{"compound": "monoclinic Mo2S3Se", "space_group": "Pm, monoclinic", "system": "neutral S vacancy (site 1 of 3), 36-atom supercell, referenced to the pure elements", "method": "DFT-LDA", "remark": "doubtful: it includes the strain energy of another functional's geometry", "formation energy [eV]": 3.74}
{"compound": "hexagonal Ge3Si3N8", "space_group": "P-6, hexagonal", "system": "neutral N-on-Si antisite defect, 28-atom supercell, referenced to the pure elements", "method": "revPBE+D3(BJ)", "remark": "doubtful: it includes the strain energy of another functional's geometry", "formation energy [eV]": 10.16}
{"compound": "tetragonal ZrZn4P2As2", "space_group": "P4/mmm, tetragonal", "system": "neutral As-on-Zn antisite defect, 36-atom supercell, referenced to the pure elements", "method": "GGA-PBE", "formation energy [eV]": 1.78}
{"compound": "orthorhombic CaSrAsI", "space_group": "Pmm2, orthorhombic", "system": "neutral Sr vacancy, 32-atom supercell, referenced to the pure elements", "method": "r²SCAN", "formation energy [eV]": 3.30}
{"compound": "Mo3ReS6Se2", "space_group": "Cm", "system": "neutral Mo interstitial, 24-atom cell, from the pure elements", "method": "r2SCAN+rVV10", "remark": "doubtful: it includes the strain energy of another functional's geometry", "formation energy [eV]": 1.39}
{"compound": "trigonal MoWS3Se", "space_group": "P3m1, trigonal", "system": "neutral Mo-on-W antisite defect, 24-atom supercell, referenced to the pure elements", "method": "r2SCAN+rVV10", "remark": "doubtful: it includes the strain energy of another functional's geometry", "formation energy [eV]": -0.29}
{"compound": "rhombohedral In3ScO6", "space_group": "R3, rhombohedral", "system": "neutral In vacancy (site 1 of 3), 30-atom supercell, referenced to the pure elements", "method": "GGA-PBE", "formation energy [eV]": 8.30}
{"compound": "rhombohedral GeBiTe2", "space_group": "R-3m, rhombohedral", "system": "neutral Bi vacancy, 28-atom supercell, referenced to the pure elements", "method": "GGA-PBE", "remark": "doubtful: it includes the strain energy of another functional's geometry", "formation energy [eV]": -1.00}
{"compound": "Sb2Se3", "system": "neutral Se-on-Sb antisite defect in a sheet, Se-rich limit, 35-atom supercell", "method": "SevenNet-l3i5 (machine-learned potential)", "formation energy [eV]": 0.53}
{"compound": "In3GaSe2S2", "space_group": "P3m1", "system": "neutral In vacancy (next to 1 In and 3 Se), 32-atom cell, from the pure elements", "method": "SevenNet-0+D3(BJ) (machine-learned potential)", "formation energy [eV]": 1.99}
{"compound": "trigonal MoWB4", "space_group": "P-3m1, trigonal", "system": "neutral Mo vacancy, 48-atom supercell, referenced to the pure elements", "method": "GGA-PBEsol", "formation energy [eV]": 3.32}
{"compound": "orthorhombic FeMg3B8", "space_group": "Cmmm, orthorhombic", "system": "neutral Mg vacancy (site 2 of 2), 24-atom supercell, referenced to the pure elements", "method": "GGA-PBE", "formation energy [eV]": 2.05}
{"compound": "MgO", "space_group": "Fm-3m", "system": "neutral O vacancy, 54-atom cell, O-rich", "method": "revTPSS", "remark": "doubtful: it includes the strain energy of another functional's geometry", "formation energy [eV]": 6.92}
{"compound": "monoclinic ZrO2", "space_group": "P21/c", "system": "neutral O vacancy (4-fold site), 24-atom cell, O-rich", "method": "DFT-LDA", "remark": "doubtful: it includes the strain energy of another functional's geometry", "formation energy [eV]": 6.70}
{"compound": "rhombohedral Mg2GeSiO6", "space_group": "R3, rhombohedral", "system": "neutral Mg-on-Ge antisite defect, 40-atom supercell, referenced to the pure elements", "method": "GGA-PBEsol", "formation energy [eV]": 2.77}
{"compound": "TaW2MoS8", "space_group": "P3m1", "system": "neutral W vacancy (site 2 of 2), 36-atom cell, from the pure elements", "method": "PBE+D3(BJ)", "formation energy [eV]": 6.01}